DFT results

crystal  space group  case  method  remark  result
magnesium-doped InAs (F-43m) with a dopant concentration of 6.6×10²⁰ atoms/cm³ (3.7% of the indium replaced)  -  periodic impurity array (q = 0), undoped r2SCAN+rVV10 latt. params., w/o SOC  HSE06 on r²SCAN geometries  not checked against measurements  Fermi level below the valence band edge (undoped host with as many holes in jellium) 0.218 eV
H_Ru defect 4.3 Å beneath the Al-terminated (100) surface of RuAl  -  H sits at the side of the vacancy, whose formation is included  r²SCAN+rVV10 on rescaled rev-vdW-DF2 geometries  the same calculation in rev-vdW-DF2 missed its lab check on pure metals  substitution energy (H taken from gaseous ½ H2, Ru returned to solid Ru) 1.54 eV
amorphous In-Ga oxide (In:Ga = 1:2)  -  In atom (neighbours O at 2.03, 2.06, 2.08 and 2.14 Å; nearest metal Ga at 3.00 Å; 2.37 Å from the defect) at an O vacancy (charge +1; the missing O was bonded to 1 In and 2 Ga; nearest metals Ga at 1.5 Å, Ga at 1.9 Å, In at 2.4 Å, Ga at 3.5 Å and Ga at 3.5 Å)  LAK on r²SCAN geometries  a learned potential made the glass; this form is never the stable one in HSE06  net s spin on the atom (in its PAW sphere) 0.002 electrons; net p spin on the atom (in its PAW sphere) 0.004 electrons; net d spin on the atom (in its PAW sphere) 0.005 electrons
SiO2 on 4H-SiC(0001) and (000-1) (model 3)  -  Si dangling bond (backed by three C) (charge -1; 0.4 Å into the 4H-SiC from the interface at the Si face (0001) of 4H-SiC; nearest its centre are Si at 0.0 Å, C at 2.0 Å and C at 2.0 Å) in a stack  PBEsol on HSE06 geometries  atoms' shifts narrowly missed their lab check; one small model of the interface  initial-state Si 2p binding-energy shift caused by the defect (one atom 0.0 Å from the defect's centre) -1.56 eV; initial-state C 1s binding-energy shift caused by the defect (mean over 3 atoms 2.0 Å from the defect's centre) -0.75 eV; initial-state Si 2p binding-energy shift caused by the defect (one atom 3.0 Å from the defect's centre) -0.55 eV; initial-state Si 2p binding-energy shift caused by the defect (mean over 3 atoms 3.1 Å from the defect's centre) -0.53 eV; initial-state Si 2p binding-energy shift caused by the defect (one atom 3.2 Å from the defect's centre) -0.52 eV; initial-state O 1s binding-energy shift caused by the defect (one atom 3.2 Å from the defect's centre) -0.50 eV
Cu substituting for Si at the Σ19 (331)[1-10] symmetric tilt grain boundary in diamond-cubic Si  -  substituting for Si 3.9 Å from the boundary plane, charge 0, one solute atom per 0.97 nm²  DFT-r2SCAN  not checked against measurements  segregation energy from a substitutional site in bulk Si (negative if bound) -0.30 eV
SiMe4 adsorbed on Ru(0001), with a quarter layer of O in hcp hollows (2×2)  -  coverage 0.99 per nm², intact  r²SCAN+rVV10  not checked against measurements  adsorption energy (negative if bound) -0.82 eV
P21/c monoclinic ZrO2 with 12.5% Gd and 6.25% Ti cation-site substitution and 3.12% compensating O-site vacancies  -  relaxed lattice parameters and positions (zero stress), one Zr26Gd4Ti2O62 SQS, no configurational averaging  r²SCAN+rVV10  not checked against measurements  mean optical permittivity 4.83
bare Mo(110)  -  reaction GaMe3 → C3H8Ga* + H* (by C-H scission; GaMe3 = trimethylgallium), 1.12 nm² cell, gas at 10 Pa  transition-state theory on rev-vdW-DF2//r²SCAN+rVV10  this method missed its lab check on sticking probabilities; a lower, reacted state exists; with estimated vibrations  Arrhenius activation energy of the reaction from the adsorbed state (250 °C) 0.44 eV; log10 of the rate constant of the reaction from the adsorbed state in s⁻¹ (250 °C) 9.8; log10 of the reverse rate constant in s⁻¹ (250 °C) 4.3; log10 of the reaction probability per collision (250 °C) 0.0
platinum–bismuth neutral-atom pair in isolation  -  lowest-energy spin-unrestricted solution found  scalar-relativistic r²SCAN  -  expectation value of S² (1.6 Å apart) 0.76; expectation value of S² (1.8 Å apart) 0.76; expectation value of S² (2 Å apart) 0.76; expectation value of S² (2.2 Å apart) 0.76; expectation value of S² (2.4 Å apart) 0.78
technetium–tellurium neutral-atom pair in isolation  -  lowest-energy electronic solution found, head-on encounter, energy as ECM  scalar-relativistic CCSD(T)  not checked against measurements  distance of closest approach (at 1 eV) 1.970 Å; distance of closest approach (at 3 eV) 1.892 Å; distance of closest approach (at 10 eV) 1.727 Å; distance of closest approach (at 30 eV) 1.512 Å; distance of closest approach (at 100 eV) 1.231 Å; distance of closest approach (at 300 eV) 0.966 Å
a free-standing (011) film of 8 cation layers cut from polar orthorhombic (Pca21) ZrO2  -  polar axis c, with 1 × (O replaced by N on the positive face and H⁺ added on the negative face) per 38 Å² cell  r²SCAN+rVV10  not checked against measurements  mean bond length of O bound to 2 cations (at the polarization's positive face) 2.01 Å; mean Bader charge of O bound to 2 cations (at the polarization's positive face) -1.28 e; mean bond length of O bound to 3 cations (at the polarization's positive face) 2.14 Å; mean Bader charge of O bound to 3 cations (at the polarization's positive face) -1.32 e
WSi2  I4/mmm  free-standing 1.78 nm thick (101) film, 18 atomic layers, both faces Si-terminated and cut 0.99 Å above the next W layer, 300 K, current along [010]  PBEsol on rescaled r²SCAN geometries  not checked against measurements  ballistic conductance per width 9.07 G₀/nm; ballistic conductance per cross-sectional area 0.394 ×10¹⁵ S/m²; ratio to the bulk's ballistic conductance per area 2.91; ratio to the bulk's conductivity (at the same constant relaxation time) 1.60